Simulation summary

Formula; Symmetry; System; Functional; Remark; Energy of formation [eV]
VW3N4; Pmm2; neutral N vacancy (next to 2 V and 4 W), 32-atom cell, from the pure elements; hybrid DFT (HSE06); doubtful: it includes the strain energy of another functional's geometry; 0.27
trigonal Mo₃S₅Se; P3m1, #156; neutral S on the Se site, 36-atom cell, from the pure elements; DFT-LDA; doubtful: it includes the strain energy of another functional's geometry; -0.56
orthorhombic Cu₂HgSnSe₂Te₂; Fmm2, #42; neutral Cu-site vacancy, 32-atom cell, from the pure elements; PET-MAD-S 1.6 (machine-learned potential); -; 0.22
monoclinic YCrO₄F; C2/m, #12; neutral Cr-site vacancy, 28-atom cell, from the pure elements; DFT (r2SCAN); -; 10.52
rhombohedral sodium ruthenium bismuth oxide NaRuBi₂O₆; R3, #146; neutral interstitial Na, 30-atom cell, from the pure elements; hybrid DFT (HSE06); doubtful: it includes the strain energy of another functional's geometry; -0.68
pyrite-type SnN₂; -; neutral H interstitial defect, 24-atom cell, Sn-rich; rVV10; doubtful: it includes the strain energy of another functional's geometry; 2.88
monoclinic Cd₆S₅Se; P2/m, #10; neutral interstitial Cd, 48-atom cell, from the pure elements; DFT (PBEsol); -; 1.29
rhombohedral Cu₃TeS₃F; R3m, #160; neutral interstitial Cu, 32-atom cell, from the pure elements; DFT (PBEsol); -; 0.75
Pd5Si; Cmcm; neutral Pd vacancy (next to 2 Si), 36-atom cell, Pd-rich; mBEEF; doubtful: it includes the strain energy of another functional's geometry; 1.67
tetragonal Mo-Pt-Cu compound MoPt₉Cu₂; P4/mmm, #123; neutral Pt-site vacancy (site 1 of 4), 48-atom cell, from the pure elements; BEEF-vdW; doubtful: it includes the strain energy of another functional's geometry; 1.01
rhombohedral magnesium lutetium aluminum oxide MgLuAlO₄; R3m, #160; neutral O-site vacancy (next to 1 Al and 3 Mg), 28-atom cell, from the pure elements; r2SCAN+D4; -; 7.00
tetragonal Hf-Ir-Rh-Sn compound HfIrRhSn; I4̄m2, #119; neutral Ir-site vacancy, 32-atom cell, from the pure elements; SevenNet-l3i5 (machine-learned potential); doubtful: it relaxed to a cell whose proportions differ from the given one's by over 8%; 1.06
tetragonal Mg-La-Pd compound MgLa₂Pd₂; P4/mbm, #127; neutral O interstitial defect, 30-atom cell, from the pure elements; hybrid DFT (HSE06); doubtful: it includes the strain energy of another functional's geometry; -4.70
orthorhombic francium rubidium antimonide FrRbSb₃; Fmmm, #69; neutral Rb-site vacancy, 30-atom cell, from the pure elements; PET-MAD-S 1.6 (machine-learned potential); -; 2.28
trigonal Ca-Au-Zn-In compound Ca₃Au₄Zn₂In₂; P3̄m1, #164; neutral Au on the In site, 33-atom cell, from the pure elements; N12; doubtful: it includes the strain energy of another functional's geometry; 0.32
monoclinic ordered HfS₁.₅Se₀.₅; P2₁/m, #11; neutral S-site vacancy (site 2 of 3), 24-atom cell, from the pure elements; BEEF-vdW; doubtful: it includes the strain energy of another functional's geometry; 4.06